Pb$_{7}$S$_{2}$Se$_{3}$Te$_{2}$ (P$\bar{1}$), substitutional bromine on the selenium site (site 1 of 2), 1 out of 6 by rev-vdW-DF2 (remark: doubtful: it includes the strain energy of another functional's geometry) -> ΔE$_{sub}$ -0.15 eV
silicon dioxide (SiO$_{2}$) (P2$_{1}$/c), substitutional boron on the silicon site (site 3 of 4), 1 out of 16 by PBEsol -> ΔE$_{sub}$ 4.24 eV
BaMgAl3 (I-4m2), In substituting for Mg, 1 in 9 by LDA (remark: doubtful: it includes the strain energy of another functional's geometry) -> ΔE$_{sub}$ -0.53 eV
ZrIBr2 (Cmcm), S substituting for Br, 1 in 16 by HSE06+D3(BJ) -> ΔE$_{sub}$ -0.12 eV
SnGe$_{2}$Te$_{3}$ (Cm), substitutional lithium on the germanium site (site 4 of 4), 1 out of 12 by r2SCAN -> ΔE$_{sub}$ -1.69 eV
RuVNb$_{4}$ (P4/mmm), substitutional platinum on the ruthenium site, 1 out of 4 by SOGGA -> ΔE$_{sub}$ -0.13 eV
Zr6PtSb2 (P31m), In substituting for Sb, 1 in 12 by PBEsol -> ΔE$_{sub}$ 1.48 eV
Sn$_{2}$IrZr$_{6}$ (P$\bar{6}$2m), substitutional antimony on the tin site, 1 out of 6 by r²SCAN+SOC -> ΔE$_{sub}$ -0.67 eV
CuIr$_{4}$ (I4/m), substitutional gold on the copper site, 1 out of 8 by PET-MAD-S 1.6 (machine-learned potential) -> ΔE$_{sub}$ 1.11 eV
MgCd3Hg2Te6 (P1), Ga substituting for Hg (site 1 of 2), 1 in 4 by HSE06 (remark: doubtful: it includes the strain energy of another functional's geometry) -> ΔE$_{sub}$ 0.49 eV
potassium hexachlorocadmate (K$_{4}$CdCl$_{6}$) (R$\bar{3}$c), substitutional mercury on the cadmium site, 1 out of 4 by PET-OMat-S (machine-learned potential) -> ΔE$_{sub}$ 1.61 eV
Ba$_{2}$GeSe$_{4}$ (P2$_{1}$/m), substitutional iron on the germanium site, 1 out of 4 by PET-OMat-S (machine-learned potential) -> ΔE$_{sub}$ 0.89 eV
Cd$_{3}$Mg$_{3}$Se$_{5}$Te (P3m1), substitutional arsenic on the selenium site (site 5 of 5), 1 out of 20 by MACE-MPA-0 (machine-learned potential) -> ΔE$_{sub}$ 1.94 eV
Ti$_{5}$Ge$_{2}$Si (Fmmm), substitutional bismuth on the silicon site, 1 out of 4 by MACE-MPA-0 (machine-learned potential) -> ΔE$_{sub}$ 1.35 eV
antiperovskite Ca3SnO (Pm-3m), Bi substituting for Sn, 1 in 8 by LDA (remark: doubtful: it includes the strain energy of another functional's geometry) -> ΔE$_{sub}$ -0.10 eV
ScNi4Ga (F-43m), Co substituting for Ni, 1 in 16 by vdW-DF-cx (remark: doubtful: it includes the strain energy of another functional's geometry) -> ΔE$_{sub}$ 0.35 eV
In5Al (Fmmm), Ge substituting for Al, 1 in 4 by N12 (remark: doubtful: it includes the strain energy of another functional's geometry) -> ΔE$_{sub}$ -0.01 eV
HgCd$_{2}$SeTe$_{2}$ (P3m1), substitutional antimony on the selenium site (site 1 of 2), 1 out of 6 by LDA (remark: doubtful: it includes the strain energy of another functional's geometry) -> ΔE$_{sub}$ 1.81 eV
InCu$_{4}$ (C2/c), substitutional tin on the indium site, 1 out of 6 by PBEsol -> ΔE$_{sub}$ -0.04 eV
GaIn$_{3}$Se$_{4}$ (P$\bar{1}$), substitutional silicon on the indium site (site 3 of 3), 1 out of 12 by r²SCAN+D3(BJ) (remark: doubtful: it includes the strain energy of another functional's geometry) -> ΔE$_{sub}$ 1.87 eV
sodium gallate (NaGaO$_{2}$) (I$\bar{4}$2d), substitutional magnesium on the sodium site, 1 out of 8 by MS0 (remark: doubtful: it includes the strain energy of another functional's geometry) -> ΔE$_{sub}$ 0.56 eV
IrBi3O7 (Cmcm), Cl substituting for O (site 2 of 4), 1 in 28 by LDA (remark: doubtful: it includes the strain energy of another functional's geometry) -> ΔE$_{sub}$ 2.81 eV
RbCdCO3F (P-6c2), Cs substituting for Rb, 1 in 6 by PBEsol -> ΔE$_{sub}$ 0.07 eV
Cd2GeAs4 (Pnma), Mn substituting for As (4-fold site), 1 in 16 by r2SCAN (remark: doubtful) -> ΔE$_{sub}$ 2.02 eV
Zr$_{10}$Si$_{7}$ (P$\bar{3}$1m), substitutional gallium on the silicon site (6-fold site), 1 out of 21 by LDA (remark: doubtful: it includes the strain energy of another functional's geometry) -> ΔE$_{sub}$ 0.92 eV
A15 V$_{3}$Sb, substitutional lead on the antimony site, 1 out of 8 by PET-OMAD-S (machine-learned potential) -> ΔE$_{sub}$ 1.89 eV
IrSc$_{2}$Mg (Fm$\bar{3}$m), substitutional hafnium on the scandium site, 1 out of 16 by HSE06 (remark: doubtful: it includes the strain energy of another functional's geometry) -> ΔE$_{sub}$ 0.08 eV
Ni$_{5}$Ta (F$\bar{4}$3m), substitutional copper on the nickel site (16-fold site), 1 out of 20 by r2SCAN -> ΔE$_{sub}$ 0.03 eV
La$_{8}$Ge$_{3}$Se$_{5}$ (R$\bar{3}$m), substitutional sulfur on the selenium site (site 1 of 3), 1 out of 10 by LDA (remark: doubtful: it includes the strain energy of another functional's geometry) -> ΔE$_{sub}$ -0.45 eV
B20 nickel monosilicide (P2$_{1}$3), substitutional rhodium on the nickel site, 1 out of 16 by r²SCAN+rVV10 -> ΔE$_{sub}$ -0.85 eV
FeSi-type AlPt, substitutional silver on the platinum site, 1 out of 16 by OFR2 (remark: doubtful: it includes the strain energy of another functional's geometry) -> ΔE$_{sub}$ 1.62 eV
VCoGe (F-43m), As substituting for Ge, 1 in 8 by PET-OMat-S (machine-learned potential) -> ΔE$_{sub}$ -0.31 eV